compound; symmetry; system; theory; remark; result
L10 NiFe; -; Bi_Fe defect, 1 out of 16; DFT (PBEsol); -; substitution energy 1.68 eV
InAl2AsSb2; Imm2; (010) surface, 6.5 Å film; DFT (r2SCAN); -; surface energy 0.66 J/m2
Pd8In; -; (110) film, about 12 Å thick ({100} on the underlying cubic axes), with Ni for the outermost Pd; hybrid DFT (HSE06); doubtful: the run may have ended in a false, metastable or unconverged electronic or spin state; magnetic moment 0.36 μB/atom
cubic intermetallic TaMoNiAl; F-43m, #216; -; DFT (LDA); -; "density of states within about 0.2 eV of the Fermi level 0.524 states/eV per atom; mean Fermi velocity 2.414 10⁵ m/s"